Simulation summary

Compound & Case & Theory & Remark & Ga 1s BE shift (initial state only) vs. mean Ga BE of the defect-free film [eV] & Initial-state Ga 1s core-level binding energy shift relative to the same atom in the defect-free structure [eV] \\
\hline
amorphous InGaZnO$_{4}$ quenched at 3 K/ps & Ga atom (bonded to 4 O; 3.89 Å from the defect) at an O vacancy (charge 0; the missing O was bonded to 3 In; nearest metals In at 1.9 Å, In at 2.0 Å, In at 2.1 Å, Zn at 2.9 Å and Ga at 3.4 Å) & DFT (r2SCAN) & not checked against measurements; a learned potential made the glass; with the core hole its sign may differ & 0.48 & -0.09 \\
amorphous oxide of Ga and Zn in the atomic ratio 5:1 & Ga atom (bonded to 4 O; 3.60 Å from the defect) at an O vacancy holding one H (charge -1; as H on metal; the missing O was bonded to 2 Ga and 1 Zn; nearest metals Ga at 1.2 Å, Ga at 1.8 Å, Zn at 2.5 Å, Ga at 3.3 Å and Ga at 3.3 Å) & DFT (r2SCAN) & not checked against measurements; a learned potential made the glass; metals trap two of the electrons, and in HSE06 such forms are almost never as stable as charge +1; without the cell's charged background, about 0.2 eV higher per unit of positive charge; with the core hole its sign may differ & -0.07 & -0.26 \\
non-crystalline In–Ga–Zn oxide with [In]:[Ga]:[Zn] = 1:3:2 & Ga atom (bonded to 4 O; 3.12 Å from the defect) at an O vacancy holding one H (charge -1; as H on metal; the missing O was bonded to 1 In and 2 Ga; nearest metals Ga at 1.8 Å, Ga at 2.0 Å, Ga at 2.8 Å, In at 3.0 Å and Zn at 3.3 Å) & DFT (r2SCAN) & not checked against measurements; a learned potential made the glass; metals trap two of the electrons, and in HSE06 such forms are almost never as stable as charge +1; includes a lasting rearrangement of the glass; without the cell's charged background, about 0.2 eV higher per unit of positive charge; with the core hole its sign may differ & 0.02 & -0.19 \\
non-crystalline Ga$_{2}$O$_{3}$ & Ga atom (bonded to 5 O; 3.46 Å from the defect) at interstitial H (charge -1; as a hydroxyl; nearest metals Ga at 2.4 Å, Ga at 2.5 Å, Ga at 2.5 Å, Ga at 2.6 Å and Ga at 2.7 Å) & DFT (r2SCAN) & not checked against measurements; a learned potential made the glass; metals trap two of the electrons, and in HSE06 such forms are almost never as stable as charge +1; includes a lasting rearrangement of the glass; without the cell's charged background, about 0.2 eV higher per unit of positive charge; with the core hole its sign may differ & -0.27 & -0.07 \\